r2SCAN+U+rVV10 run on ordered MnI1.5Br1.5 (space group Pm, No. 6) finished: site moments (Mn) = 4.42 μB
r2SCAN+rVV10 run on SrGa2Te4 (space group I422) finished: field gradient Vzz (Sr) = 1.24 ×10²¹ V/m², field gradient's asymmetry (Sr) = 0.00, quadrupole coupling size (Sr) = 9.11 MHz, highest NQR line (Sr) = 1.52 MHz, field gradient Vzz (Ga) = 0.95 ×10²¹ V/m², field gradient's asymmetry (Ga) = 0.14
r2SCAN+rVV10 run on HfGeBr6 (space group C2/m, No. 12) finished: energy above hull = 52 meV/atom, cohesive energy = 3.62 eV/atom, density = 4.99 g/cm³, formation energy with spin-orbit coupling = -1.161 eV/atom
r2SCAN+rVV10 run on Tl2Pm2US6 (space group C2/m, No. 12) finished: electron effective mass = 5.80 electron masses